CFI-type SiO2 at 370 K and 1 bar by PBE-D3(BJ) => energy above the quartz form 9.08 kJ/mol per T